cubic BN by rev-vdW-DF2 -> energy relative to the P63/mmc structure -7.44 meV/atom
TiMoS4 (P-6m2), +3% biaxial strain in the (0001) plane by r²SCAN+rVV10 (remark: doubtful) -> density of states within about 0.2 eV of the Fermi level 0.201 states/eV per atom
InGa2Al3N6 (indium gallium aluminum nitride) (P3m1) by HSE03 -> calculated band gap 2.19 eV
cubic CsTlCl3 (Fm-3m), +1.5% uniaxial strain along [111] by DFT-LDA -> hole mass (harmonic mean over directions) 0.475 m_e, energy relative to the unstrained cell 0.143 meV/atom, uniaxial stress, positive in tension 0.081 GPa